Calculated properties

V_O + N near the interface of a-SiO2 on a-InGaZnO4, 0.7 Å into the amorphous InGaZnO4 from interface 2; HSE (remark: one site in one model; a lower structure may be missing; includes a wider rearrangement of the stack; its depth differs with its charge; not checked against measurements); binding energy of N relative to a free N atom (positive if bound), Fermi level at the VBM of amorphous InGaZnO4 2.38 eV
wurtzite Al0.75Sc0.25N with Ca on 8.33% of the cation sites and Hf on 8.33% of the cation sites, stress-free, one quasi-random Al28Sc12Hf4Ca4N48 cell; r2SCAN+rVV10; c-axis longitudinal acoustic velocity with piezoelectric stiffening 7.76 km/s
α-gallium oxide [No. 167], Ga vacancy, charge -3, no free-carrier scattering, 1e20 defects/cm³; HSE06 (partly with r2SCAN force constants) + T-matrix and Boltzmann transport (remark: the same calculation in r2SCAN missed its lab check on dopants that give free carriers; the defect's scattering is probably a little low; the change in the bonds probably reaches beyond the atoms calculated; a lower structure may have been missed; this charge state may not be the stable one); average inverse relaxation time for phonon-defect scattering at 1.5 THz 4.2 ns⁻¹; average inverse relaxation time for phonon-defect scattering at 2 THz 13 ns⁻¹; average inverse relaxation time for phonon-defect scattering at 3 THz 120 ns⁻¹; average inverse relaxation time for phonon-defect scattering at 4 THz 130 ns⁻¹; average inverse relaxation time for phonon-defect scattering at 6 THz 140 ns⁻¹; average inverse relaxation time for phonon-defect scattering at 8 THz 210 ns⁻¹
homonuclear pair of neutral gallium atoms in isolation, lowest electronic state found, relative to the separate atoms; scalar-relativistic MP2 (remark: not checked against measurements); pair potential V(r) at r = 0.7 Å 484.7 eV; pair potential V(r) at r = 0.8 Å 292.4 eV; pair potential V(r) at r = 0.9 Å 171.3 eV; pair potential V(r) at r = 1 Å 101.7 eV; pair potential V(r) at r = 1.1 Å 62.20 eV; pair potential V(r) at r = 1.2 Å 38.92 eV
Rh thermal ALD process [RhCl(PF3)2]2/N2H4 on Rh(111), doses: 10 Pa for 2 s then 100 Pa for 10 s, with 5 s purges; a mean-field microkinetic model on rev-vdW-DF2 (worse than guessing on published processes) (remark: this model missed its lab check; no growth of Rh; that may be false, as this functional puts deposition too far uphill; not yet steady); net growth per cycle of rhodium at a deposition temperature of 100 °C 0.00 atoms/nm²
ScIr3B [Pm-3m], r2SCAN structure; LAK + Boltzmann transport with a constant mean free path (remark: the same calculation in r2SCAN missed its lab check); apparent carrier concentration from the magnitude of the mean Hall coefficient at 295 K 18.9 ×10²² cm⁻³; μ_Hall/ℓ (T = 295 K, MFP ℓ in nm) 0.232 cm² V⁻¹ s⁻¹
Si0.5Ge0.5(100)-(2×1) with the dangling bond of each dimer atom saturated by one Cl, SiHCl3 adsorbed, 1.22 nm² cell; optB88-vdW//r2SCAN+rVV10 (remark: not checked against measurements; one random arrangement of the alloy); molecular E_ads, negative for exothermic adsorption -0.37 eV
reaction Ir(C2H4)2Cp(g) + AlCl3(g) + 2 H2(g) → IrAl(s) + CpH(g) + 2 C2H4(g) + 3 HCl(g); RPBE//rev-vdW-DF2 (remark: this method missed its lab check, putting depositions too far uphill); reaction energy (electronic) 0.71 eV; Δ_rG at 200 °C, p_i = 1 bar for every gas -0.83 eV; Δ_rG at 300 °C, p_i = 1 bar for every gas -1.14 eV; Δ_rG at 400 °C, p_i = 1 bar for every gas -1.45 eV